DFT results

scandium trialuminide (space group Pm-3m, cubic), freestanding NW (wire axis ∥ [111], D = 1.68 nm), Al69Sc23 per period, 92 atoms in total
functional: PBEsol on rescaled r²SCAN geometries
remark: this method missed its lab check on elements' work functions
electron work function: 3.85 eV

glassy InGaZnO4, Zn atom (bonded to 4 O; 3.60 Å from the defect) at interstitial H (charge +1; as a hydroxyl; nearest metals Ga at 2.5 Å, Zn at 2.5 Å, Zn at 2.5 Å, Zn at 2.6 Å and Ga at 3.0 Å)
functional: r2SCAN
remark: such values missed their lab check; a learned potential made the glass
C_Q(⁶⁷Zn): 24.8 MHz
ηQ: 0.10

germanium, substitutional nickel impurity, spin state with total moment 2 μB for defect charge 0 and 1 μB for defect charge -1
functional: HSE06
remark: the spin is unsure; such values missed their lab check
effective vibrational energy ħΩ of the charge 0 state along the 0/-1 configuration coordinate: 7 meV
structural relaxation energy of the q = -1 state from the atomic positions of the q = 0 state: 0.13 eV
Huang–Rhys factor on the q = -1 potential energy surface, starting from the q = 0 structure: 13
effective vibrational energy ħΩ of the charge -1 state along the 0/-1 configuration coordinate: 11 meV

SrPd3O4 (space group Pm-3n, cubic), r2SCAN-optimized geometry
functional: r²SCAN with spin–orbit coupling
remark: it has a gap, or nearly one, in some functional, so may be no metal
G/A (ballistic) across (001): 0.0543 ×10¹⁵ S/m²
G/A (ballistic) across (110): 0.0540 ×10¹⁵ S/m²
G/A (ballistic) across (111): 0.0544 ×10¹⁵ S/m²

the intermediate in the aqueous cleavage of the Si-C bond of Si(CH2SiH3)(OH)2-CH2SiH3 (a cluster model of SiC or SiCO) by HF2⁻, 3 further explicit waters, etchant at 1 mol/L, associative path; at this point: adduct
functional: ωB97M-V/SMD//B3LYP-D4
Si-C Wiberg bond order (bond to the leaving group): 0.75
partial charge on the central Si from IAO population analysis: 1.70 e
intrinsic atomic orbital (IAO) charge of the departing carbon: -1.10 e
Si-F Wiberg bond order (new bond): 0.44

single Ru adatom at an A step (with a square microfacet), with Sb in every third site of its edge, of Ru(0001)
functional: RPBE
remark: the adatom is metastable, as it's lower once it enters or rearranges the surface; functionals disagree on its spin; the added element's arrangement is assumed
energy change on moving from the terrace to the foot of the step: -1.054 eV

Ru2Al3 (space group I4/mmm, tetragonal), randomly located ruthenium vacancy defects (V_Ru), concentration 30% on the ruthenium sublattice, 12.0 per 100 sites overall
functional: PBEsol
closest Ru···Ru contact: 2.83 Å
minimum interatomic distance r_min for Ru-Al pairs: 2.40 Å
closest Al···Al contact: 2.56 Å

the reaction Mo(NH3)(Cp)* → Mo(Cp)* + NH3* on Mo/N-terminated β-Mo2N(001)
functional: optB88-vdW//rev-vdW-DF2
remark: this method puts whole depositions too far uphill; the program warned about an electronic state
reaction energy relative to isolated adsorbed species, without coadsorbate interactions: -0.74 eV

InGaZnO4 (R3m) with Sn on 25% of the Zn sites (3.1×10²¹ cm⁻³), crystal with Ga and Zn in separate layers, periodic array of neutral dopants, at the undoped r2SCAN lattice, no spin-orbit coupling
functional: LAK on r²SCAN geometries
remark: not checked against measurements
calculated mean energy of the in-gap impurity band above the valence band maximum: 2.83 eV
calculated bottom of the impurity band in the band gap, measured from the valence band maximum: 1.64 eV
calculated highest energy of the in-gap dopant band relative to the VB edge: 3.18 eV
in-gap impurity band filling: 100 %
Sn character of the in-gap impurity band: 29 %
weight on the first coordination shell of Sn of the impurity band (IB) within the bandgap: 43 %

gas-phase reaction BH2(OiPr) → BH2(OH) + propene
functional: ωB97M(2)//PBE0-D3(BJ)
remark: not checked against measurements
enthalpy of activation at 298 K (one step): 255.6 kJ mol⁻¹

BN (space group F-43m), Be on B's site, charge -1, no free-carrier scattering, 1e20 defects/cm³
functional: r²SCAN + T-matrix and Boltzmann transport
remark: this method missed its lab check on dopants that give free carriers
phonon thermal conductivity at room temperature with the defect's mass mismatch but unchanged force constants: 809 W/m·K

t-phase ZrO2 (P42/nmc) with 6.25% Ag (cation-site basis) and 4.69% compensating O vacancies (O-site basis), zero pressure, one Zr30Ag2O61 SQS
functional: HSE06
remark: the same calculation in r2SCAN+rVV10 missed its lab check; the tetragonal cell is distorted, and is tetragonal only on average; functionals disagree widely
mean strain-clamped static permittivity, electronic plus ionic: 29.5
lowest principal static κ at fixed strain: 25.8
intermediate principal static dielectric constant (strain-clamped): 29.9
largest principal static relative permittivity ε^S: 32.9

tetragonal perovskite barium titanate, zirconium dopant on a barium site
functional: r²SCAN with HSE06 band edges + a hydrogenic model with r²SCAN's band mass
remark: the perfect host is probably unstable at 0 K; less sure for a partly filled d or f shell; the host's gap is unsure
transition level ε(2+/+) measured from the VBM: 3.30 eV
transition level ε(2+/+) measured down from the CBM: 0.00 eV
transition level ε(+/0) measured from the VBM: 3.31 eV
transition level ε(+/0) measured down from the CBM: 0.00 eV

gas-phase reaction AlHMe2 + H2O → AlMe2(OH) + H2
functional: CCSD(T)//PBE0-D3(BJ)
remark: not checked against measurements; the reactants first form a complex; the barrier from the reactants' complex may be much higher
enthalpy of activation at 298 K (one step, relative to separated reactants): -21.7 kJ mol⁻¹

the reaction CH* + O* → OH* + C* on Co(0001)
functional: r²SCAN+rVV10//rev-vdW-DF2
remark: the same calculation in rev-vdW-DF2 missed its lab check
reaction barrier referenced to the separately adsorbed reactants: 1.61 eV

a-SiCN:H with 39 at.% H (modeled as Si36N22C28H54), one NO molecule, most stable site in a single supercell, center 2.64 Å from the nearest unperturbed host atom, shortest guest–host distance d(N–H) = 2.39 Å
functional: PBE0-D3(BJ) on r²SCAN+rVV10 geometries
remark: not checked against measurements; the glass is a bond-switching model; the search can miss sites where the gas takes an electron or reacts
ΔE_sol (free gas → dissolved state, negative if exothermic): -0.25 eV

gas-phase dissociation FeCpH → FeH + Cp
functional: PBE0-D3(BJ)//ωB97X-D3(BJ)
remark: not checked against measurements
bond strength (BDE, 0 K): 3.68 eV

an O vacancy in amorphous Ga2O3, 180-atom sample no. 7
functional: HSE06 (relaxed in HSE06) + transition-state theory with r²SCAN prefactors
remark: a learned potential made the glass; not checked against measurements; corrected for the glass's own relaxation
activation energy of the defect diffusion coefficient, charge +2, 100–400 °C: 1.54 eV
log10 of the frequency factor D0 for diffusion in cm²/s, charge +2, 100–400 °C: -1.1

magnesium aluminate spinel, germanium dopant on an aluminum site
functional: HSE06
remark: this method missed its lab check
most positive thermodynamically stable charge state: 1 e
lowest stable charge state: -1 e

single hydrogen atom at an oxygen vacancy site in amorphous In-Ga-Zn oxide, cation ratio In:Ga:Zn = 3:1:2, avg. of 3 sites, NN = 3 In + 1 Zn, εF at CBM, vs. 1/2 O2 and 1/2 H2
functional: HSE06
remark: a learned potential made the glass; not checked against measurements
E_f (q = +1): 2.46 eV

ScAl (space group Pm-3m)
functional: RPBE + defect scattering theory
remark: not checked against measurements
off-stoichiometry residual resistivity coefficient per at.% Al excess, for Al-rich material with V_Sc vacancies at low defect concentration: 24.2 micro-ohm cm

cobalt aluminide (space group Pm-3m, cubic), freestanding 1.27-nm-thick (100)-oriented thin film, 9 atomic planes thick, aluminum outermost on each side
functional: r²SCAN on rescaled PBEsol geometries
maximum atomic magnetic moment: 0.74 μB
lowest signed atom-resolved magnetic moment (positive along the largest moment): -0.01 μB
sum of local magnetic moments per 9-atom cell: 1.91 μB

CHCHC on the Sc/Si-terminated ScSi(010) surface (c < a < b setting)
functional: rev-vdW-DF2
q_ads (Bader): -2.21 e
Δφ on adsorption at 1.16 nm² per adsorbate: 0.32 eV
highest harmonic vibrational frequency of the adsorbate: 2933 cm-1

NiCl2(10-14) surface with one added formula unit of NiCl2, reaction Ni(PEt3)* + 2 Cl* → NiCl2(PEt3)(g) at the added Ni atom (originally bonded to 4 Cl), cell area 1.44 nm²
functional: rev-vdW-DF2//r²SCAN+rVV10
remark: not checked against measurements; a structure isn't fully relaxed; another spin state is close in energy
energy change on desorption of the etch product: 1.42 eV

Sc adatom on free-standing 1H-MoSe2 monolayer with a MoSe_6 vacancy, one Mo removed with all six nearest Se
functional: rev-vdW-DF2 on r²SCAN+rVV10 geometries
remark: the same calculation in r2SCAN+rVV10 missed its lab check; includes a lasting relaxation of the sheet; the empty opening is metastable
E_ads at the most favorable site, referenced to the isolated atom, positive for binding: 6.76 eV
relative energy of the deepest site (zero: adatom on pristine sheet): -4.88 eV

5-atom Mo cluster on the TiN(111) surface terminated with a monolayer of NH substituting for the next N layer, lowest-energy geometry found, no chemical reaction with the support
functional: r²SCAN+rVV10
remark: this method missed its lab check; rests on an intact structure that is metastable against reacting with the surface; an idealized termination
island binding energy per atom with respect to well-separated adatoms (> 0 if bound): 0.90 eV
detachment energy of one atom to an isolated adatom: 0.96 eV
formation energy per atom relative to the bulk metal: 2.51 eV
cohesive energy per atom of the adsorbed cluster, including its bonding to the surface, vs. free atoms (positive = bound): 3.48 eV
E_3 + E_2 − EN (adsorbed clusters, N the total number of atoms): 2.51 eV

amorphous Ta2O5 surface bearing 4.7 OH groups per nm², tetrakis(dimethylamido)hafnium adsorbed on a full inhibitor layer of aniline (bound by aniline + OH* → C6H6N* + H2O; 3.9 per nm²), less one molecule per cell,, supercell area of 1.27 nm²
functional: transition-state theory on r²SCAN+rVV10
remark: not checked against measurements; one patch of a glass that a learned potential made; the slab has a lower form; with estimated vibrations
Arrhenius activation energy of molecular desorption at 250 °C: 0.67 eV
lg(A/s⁻¹) for desorption of the undissociated molecule, T = 250 °C: 19.1
base-10 logarithm of the rate constant for desorption of the intact molecule in s⁻¹ at 150 °C: 11.0
base-10 logarithm of the rate constant for desorption of the intact molecule in s⁻¹ at 250 °C: 12.6

IrO(CH2CHCHCH2)* → Ir(CH2CHCHCH2)* + O* on Ir(111)
functional: harmonic transition-state theory on r²SCAN+rVV10//rev-vdW-DF2
remark: the same calculation in rev-vdW-DF2 missed its lab check on barriers
log10 k_fwd (s⁻¹) at 200 °C: 7.3
log10 k_fwd (s⁻¹) at 300 °C: 8.3
log10 k_fwd (s⁻¹) at 400 °C: 9.0
log10 of the reverse rate coefficient in s⁻¹ per surface site at 300 °C, for unit coverages of the reacting species: 8.2

CH3CHCHC* → CH2CHCHC* + H* on Ni(111)
functional: harmonic transition-state theory on RPBE//rev-vdW-DF2
log10 k_fwd (s⁻¹) at 200 °C: 7.0
log10 k_fwd (s⁻¹) at 300 °C: 8.0
log10 k_fwd (s⁻¹) at 400 °C: 8.7
log10 of the reverse rate coefficient in s⁻¹ per surface site at 300 °C, for unit coverages of the reacting species: 7.0

(Al, Ta) co-doped rutile TiO2 with 1 Al and 1 Ta on Ti sites in 8 formula units, lowest-energy config. found, (101) film strained to match RuO2, s.g. P1, ideal rutile axes, monodomain, 0 K, const. strain
functional: PBEsol
remark: the same calculation in r2SCAN+rVV10 missed its lab check; for one orientation of the dopants; r2SCAN+rVV10 missed a lab check of how strain shifts anatase's soft mode; undoped rutile TiO2 comes out much too soft
change in out-of-plane polarization from 0 to 1 MV/cm, for the softer sign of the field: 11.85 μC/cm²
electrostatic energy density stored at 1 MV/cm in the dielectrically softer direction along the film normal: 5.91 J/cm³

3C-SiC (space group F-43m), vacancy of Si, 3C polytype, charge +1, spin 1/2, about C2v symmetry, nucleus: C with 3 Si at 1.84 to 1.85 Å, with the most spin, mean of 2 alike
functional: HSE06
remark: a lower, rearranged state exists; the state is in doubt; may be spin-contaminated
¹³C hyperfine tensor eigenvalue with the smallest absolute value: 40.6 MHz
¹³C hyperfine principal value A2 (intermediate in magnitude): 41.9 MHz
¹³C hyperfine principal value Azz (largest in magnitude): 211 MHz
core contribution to A_iso(¹³C): -65.8 MHz

gas-phase protolysis Cu(acac)2 + HI → Cu(acac)I + Hacac, Hacac: acetylacetone (enol), acac: acetylacetonate
functional: PW6B95-D3(BJ)//ωB97X-D3(BJ)
remark: the same calculation in ωB97M-V missed its lab check on transition metals' reaction enthalpies
ΔH of reaction at 298 K: -12.7 kJ mol⁻¹